Calculated properties

PBEsol on HSE06 geometries gives a nitrogen–sulfur defect pair (N_i–S_Si) in elemental silicon (charge 0, spin 1/2, about Cs symmetry, nucleus: Si with 4 Si at 2.36 to 2.37 Å, 3.8 Å from the atom with the most spin, mean of 2 alike) (remark: the cell is far too small for this state; the isotropic part lacks core polarization) a ²⁹Si Fermi contact term of -18.9 MHz and a ²⁹Si dipolar hyperfine coupling T (A∥ = a_iso + 2T) of -0.81 MHz.

hybrid DFT (HSE06) predicts that an oxygen–beryllium defect pair (O_i–Be_Si) in 4H-carborundum (P63mc, no. 186) (4H polytype, charge -1, spin 1/2, on the quasi-cubic site of Si, about Cs symmetry, nucleus: Si with 1 O at 1.67 Å and 3 C at 1.83 to 1.87 Å, 2.49 Å from the atom with the most spin) (remark: the isotropic part lacks core polarization) has a ²⁹Si Fermi contact term of -47.7 MHz and a ²⁹Si dipolar hyperfine coupling T (A∥ = a_iso + 2T) of -2.25 MHz.